Calculated properties

evGW0@PBEsol predicts that monoclinic O3Y2 (+3% equibiaxial strain in (010)) has a calculated band gap of 5.78 eV. As measured, unstrained O3Y2 (Ia-3) has a band gap of 5.6 eV (approximate).
PBEsol predicts that PbSe3TeZn3 (space group Pmm2, no. 25) (in the unit cell of PbCd3Se3Te) has a calculated band gap of 1.04 eV.
TM predicts that Ac2SeH4 (space group R-3m) has a calculated band gap of 2.82 eV.
HSEsol predicts that w-AlN (+4.5% shear, axes [1-100] and [11-20]) has a calculated band gap of 5.56 eV. In experiments on unstrained AlN (2H, P63mc), the band gap is 6.05 eV (direct).
HSE06 gives O4SiZn2-V (-1.2% equibiaxial strain in (100)) a calculated band gap of 4.27 eV. When unstrained O4SiZn2 (willemite, R-3) is measured, the band gap is 5.4 eV.
r2SCAN+rVV10 gives CrMo2O8 (space group P-3m1, no. 164) a calculated band gap of 0.00 eV.
r2SCAN predicts that HgZnSeTe (space group R3m) (remark: doubtful: the gap is so narrow that the bands may be crossed or inverted) has a calculated band gap of 0.11 eV.
WC gives BCrO4 (space group I-4, no. 82) (remark: doubtful: the gap is so narrow that the bands may be crossed or inverted) a calculated band gap of 0.11 eV.
GW (G0W0 from PBE) predicts that scheelite-type O4RbRe (+2% equibiaxial strain in (100)) has a calculated band gap of 7.25 eV.
LDA predicts that C5H13Cl3N2Zn (space group P21) (at 8 GPa) has a calculated band gap of 5.23 eV.
GW (G0W0 from r2SCAN) predicts that ZnAl4As4S (space group R3m) (-1.2% biaxial strain in the (0001) plane) has a calculated band gap of 2.12 eV.
r2SCAN+rVV10 gives C4H8N2S2 (space group C2/c, no. 15) a calculated band gap of 3.77 eV.
rVV10 gives Mo3Nb2Se10 (space group Cm, no. 8) (biaxially strained by -3.6% in the (001) plane, cell otherwise fixed) a calculated band gap of 0.00 eV.
MS2 gives CPbY3 (space group Pm-3m, no. 221) (+1.6% equibiaxial strain in (110)) a calculated band gap of 0.00 eV.
r2SCAN+D3(BJ) predicts that C16H30Si2 (space group P-1, no. 2) has a calculated band gap of 3.97 eV.
r2SCAN gives Ba2GeS3 (space group C2/c, no. 15) a calculated band gap of 2.42 eV.